Calculated properties

At the N12 level, Co2Hf3Rh [P4/mmm, no. 123] shows a net magnetization of 0.22 Bohr magnetons per atom.